Calculated properties

crystal	space group	method	min. optical phonon freq. [cm-1]	highest zone-centre vibrational frequency including the LO shift [cm-1]
zirconium nitride iodide (ZrNI)	P21/c	r2SCAN+rVV10	26	655